Computed values

Task: estimate the PBEsol+DMFT result for Ag2CrGaO4 [C2/m].
Answer: maximum long-time d-shell magnetic moment in the paramagnetic phase 2.911 μB and maximum instantaneous local moment of a d shell 3.057 μB

Task: estimate the DFT (r2SCAN) result for the (110) surface of Ta2WCu [P4/mmm] (11.5 Å film).
Answer: mean nearest-neighbour (NN) spacing 2.687 Å, slab thickness between the outermost nuclei 9.088 Å and smallest interatomic separation 2.668 Å

Task: estimate the DFT (r2SCAN) result for a Ca atom occupying a Pd lattice site (Ca$_\text{Pd}$) in PdSe$_2$ [Pa$\bar{3}$] (1 in 16).
Answer: cell parameter a 6.283 Å, average bond length at the dopant site (6 nearest neighbors) 2.894 Å and volume change per atom 2.231 %

Task: estimate the r2SCAN+rVV10 result for the (110) surface of CoPS [P21/c] (11.3 Å film).
Answer: γ$_{surf}$ 2.1 J m⁻²